Computed values

m-HfO2, defect pair of Ba replacing Hf and W replacing Hf, charge 0, atom: Ba with 8 O at 2.37 to 3.26 Å, part of the defect; r2SCAN ΔSCF (remark: such values missed their lab check, which had only other elements); Ba 3d BE shift referenced to the barium-on-hafnium defect with charge -2: 0.67 eV; initial-state component of the Ba 3d XPS chemical shift, referenced to barium substituting for hafnium in the -2 charge state: 0.67 eV; final-state contribution to the Ba 3d core-level shift relative to Ba on the Hf site in charge state -2: 0.00 eV